## corundum-type V2O3, Cl-for-O substitution, sublattice concentration 1/24
r2SCAN results
remark: doubtful: the cells may be in different spin or electronic states, so their differences needn't come from the stated change
substitution energy: 3.89 eV

## HfPdSi in Pnma, Zr-for-Hf substitution, sublattice concentration 1/16
PBEsol results
substitution energy: -0.19 eV

## Ag2ZnSiTe4 in I-42m, Ge-for-Si substitution, sublattice concentration 1/5
PBEsol results
substitution energy: 0.05 eV

## TaRhSi in Pnma, V substituting for Ta, 1 in 8
PBEsol results
substitution energy: 0.60 eV

## Pt2Te3 in R-3m, Cd-for-Pt substitution (next to 3 Pt and 3 Te), sublattice concentration 1/16
HSE06+D3(BJ) results
substitution energy: 1.51 eV

## Sc3Cu2Zn3 in P-62m, Hg-for-Zn substitution, sublattice concentration 1/9
PBEsol results
substitution energy: -0.31 eV

## CaTi3Bi4 in Fmmm, Ta-for-Ti substitution (site 2 of 2), sublattice concentration 1/12
r²SCAN+D3(BJ) results
substitution energy: 0.99 eV

## pyroxene-type BiGaO3, Hf-for-Bi substitution, sublattice concentration 1/8
SevenNet-0 (machine-learned potential) results
substitution energy: -5.02 eV

## keatite (SiO2), P-for-Si substitution (site 1 of 2), sublattice concentration 1/12
PBEsol results
substitution energy: 5.59 eV

## wurtz-stannite Cu2ZnSiS4, O-for-S substitution (site 2 of 3), sublattice concentration 1/16
r²SCAN+D4 results
substitution energy: -1.43 eV

## D024 TiPd3 in P63/mmc, Sb-for-Pd substitution (site 2 of 2), sublattice concentration 1/36
PBEsol results
substitution energy: 1.32 eV

## Pd3Ge in I4/mcm, Ag-for-Pd substitution (13-fold site), sublattice concentration 1/24
LDA results
remark: doubtful: it includes the strain energy of another functional's geometry
substitution energy: 0.71 eV

## Mg3V2O8 in Cmce, Cu-for-vanadium substitution, sublattice concentration 1/4
r2SCAN results
substitution energy: 11.02 eV

## lime (CaO), Ge-for-O substitution, sublattice concentration 1/27
HSE06 results
remark: doubtful: it includes the strain energy of another functional's geometry
substitution energy: 10.81 eV

## Ca4IrO6 in R-3c, S-for-O substitution, sublattice concentration 1/24
HSE06 results
remark: doubtful: it includes the strain energy of another functional's geometry
substitution energy: 2.54 eV

## Pt3S2Se2Te2 in P3m1, As-for-Se substitution (site 1 of 2), sublattice concentration 1/8
rev-vdW-DF2 results
substitution energy: 0.18 eV